Computed values

Crystal  System  Method  Remark  O 1s binding energy shift without final-state effects, relative to the O average in the defect-free film [eV]  Initial-state oxygen 1s core-electron binding energy minus that of the same atom without the defect [eV]
a-InGaZnO4  O atom (bonded to 2 Ga and 1 Zn; 3.77 Å from the defect) at interstitial H (charge -1; as a hydroxyl; nearest metals Zn at 2.4 Å, Ga at 2.6 Å, In at 2.6 Å, In at 2.9 Å and Zn at 3.2 Å)  r²SCAN  not checked against measurements; a learned potential made the glass; it may ionize in a larger cell; metals trap two of the electrons, and in HSE06 such forms are almost never as stable as charge +1; includes a lasting rearrangement of the glass; without the cell's charged background, about 0.2 eV higher per unit of positive charge; with the core hole its sign may differ  0.26  0.01